First-principles data

compound & system & functional & surface energy [J/m²] \\
\hline
B2 FeAl (110) & 10.1 Å film & MEAM (force field) & 1.67 \\